Within transition-state theory on r2SCAN+rVV10, the reaction O-H* + Hf(NMe2)4 → O-Hf(NMe2)3* + HNMe2 (Hf(NMe2)4 = tetrakis(dimethylamido)hafnium) at a full inhibitor layer of 3-hexyne (bound by hexyne + H* → C6H11*; 2.8 per nm²), less one molecule per cell, on Cu2O(100) with 5.6×10¹⁴ cm⁻² bridging OH (copper native oxide model) (1.43 nm² cell, gas at 10 Pa) (remark: not checked against measurements; with estimated vibrations) is found to have an Arrhenius activation energy for reaction from the adsorbed state (250 °C) of 0.51 eV, a log10 of the attempt frequency for reaction from the adsorbed state in s⁻¹ at 250 °C of 8.6, a log10 of the first-order rate constant for reaction of the adsorbed species, in s⁻¹, at 250 °C of 3.7, a log10 kr (reverse reaction, kr in s⁻¹) at 250 °C of 2.9 and a log10 of the reaction probability at 250 °C of -8.3.
Within HSE06 on r2SCAN+rVV10 geometries, an unsupported 7-cation-layer ZrO2 (101) slab cleaved from the centrosymmetric orthorhombic Pbcn phase (indexed on a 5.0 × 5.6 × 5.2 Å cell, bare) (remark: not checked against measurements; the Pbcn crystal isn't quite a minimum) is found to have a surface energy γ (mean of both faces) of 1.46 J m-2, a ΔE vs. bulk monoclinic (P21/c) of 641.4 meV per cation and an unsigned vacuum potential jump ΔV_vac between opposite faces of 0.66 eV.
the gas-phase reaction HfCp2Cl2 + HF → HfCpFCl2 + CpH was studied in transition-state theory on PBE0-D3(BJ) (remark: not checked against measurements; the barrier from the reactants' complex may be much higher), where its log10 of the reaction frequency per molecule (s⁻¹) in 100 Pa of co-reactant at 200 °C equals -6.6, its log10 of the reaction frequency per molecule (s⁻¹) in 100 Pa of co-reactant at 300 °C equals -5.1 and its log10 of the reaction frequency per molecule (s⁻¹) in 100 Pa of co-reactant at 400 °C equals -3.9.
Within r2SCAN-D4/SMD//B3LYP-D4 with 12 explicit outer waters, the ligand exchange reaction [SnCl(OH)5]²⁻ + Cl⁻ + H⁺ → [SnCl2(OH)4]²⁻ + H2O in water (remark: not checked against measurements, and ωB97M-V/SMD's mean absolute error on binding constants is 1.8 log units) is found to have a logarithm of the equilibrium constant (log_10 K) at 25 °C of 1.3.
the reaction Si2H6* → 2 SiH3* on Si-terminated CoSi2(111) precovered with 1.8 PF3 per nm² (1.12 nm² cell) was studied in harmonic transition-state theory on optB88-vdW//rev-vdW-DF2 (remark: the same calculation in rev-vdW-DF2 missed its lab check on clean surfaces' barriers), where its log10(k1/s⁻¹), forward step, T = 200 °C equals 1.1, its log10(k1/s⁻¹), forward step, T = 300 °C equals 2.8, its log10(k1/s⁻¹), forward step, T = 400 °C equals 4.0, its base-10 logarithm of the per-site reverse rate constant in s⁻¹ at 300 °C and unit coverages equals -5.5 and its base-10 logarithm of the reaction probability per incident gas molecule at 300 °C, if not blocked by the layer equals -7.8.
Within rev-vdW-DF2, layer of C adatoms on the (111) surface of NiSi with mixed Ni-Si termination (1.16 nm² cell) (remark: the surface itself rearranges; at best metastable in rev-vdW-DF2; lies above a mixture of thinner and denser layers in rev-vdW-DF2) is found to have a work function at a coverage of 12.1 per nm² of 4.83 eV and an average QTAIM (Bader) charge per adsorbate at 12.1 nm⁻² of -2.12 e.
Interstitial Tc in diamond cubic Si in Fd-3m (net spin 0 μB at charge +1 and 1 μB at charge 0) was studied in DFT-r2SCAN (remark: such barriers missed their lab check, and real ones can be far lower), where its Eb,p (classical, CC diagram, q = 0 before capture) equals 2.10 eV and its ΔEb for h⁺ capture (Marcus), initial charge state 0 equals 2.04 eV.
Within RPBE on rescaled rev-vdW-DF2 geometries, Br in place of one Co atom in the top plane of the ferromagnetic Co(0001) surface (Br relaxes off the site) (remark: the same calculation in rev-vdW-DF2 missed its lab check on pure metals) is found to have an E_sub (Br from HBr(g) − ½ H2(g), Co to FM bulk Co) of -0.22 eV and a segregation energy ΔE_seg referenced to a like site 4.0 Å beneath the surface (negative values favour this site) of -3.88 eV.
Within DFT-r2SCAN, an O atom (bonded to 1 In and 3 Zn; 3.91 Å from the defect) at interstitial H (charge +1; as a hydroxyl; nearest metals Zn at 2.5 Å, Ga at 2.5 Å, In at 2.6 Å, Ga at 2.7 Å and In at 2.8 Å) in amorphous 2:1:1 indium-gallium-zinc oxide (remark: such values missed their lab check; a learned potential made the glass; the sign means little, as η is near 1) is found to have a ¹⁷O QCC (C_Q) of 2.64 MHz and a quadrupole asymmetry parameter η of 0.94.
A surface Rh atom (bonded to 2 H and 9 Rh; 0.1 Å above the adsorbate-free surface's top heavy atom) beside the adsorbed product of the step SiH3* → SiH2* + H* (earlier: SiH4 dissociates at its bond to H) on uncovered (111) face of rhodium (coverage 1.01 per nm²) was studied in r2SCAN on r2SCAN+rVV10 geometries (remark: two H had left the Si atom beforehand, which the equation doesn't show; the product may have lower forms), where its ground-state q_Bader(Rh) equals 0.04 e and its Rh Bader charge (core-hole state, incl. hole charge) equals -0.09 e.
a two-atom system of uncharged Ag and Os in free space (lowest electronic state found, classical scattering by the repulsive part of the potential, by centre-of-mass energy) was studied in scalar-relativistic CCSD(T) (remark: not checked against measurements), where its σMT(E = 100 eV) equals 5.23 Å².
Within r2SCAN+rVV10, wurtzite Al0.75Sc0.25N with 6.25% Zn on the cation sublattice compensated by V_N on 2.08% of N sites (stress-free, one quasi-random Al33Sc12Zn3N47 cell) (remark: this method missed its lab check) is found to have an electromechanical coupling coefficient k_t² of 14.3 %.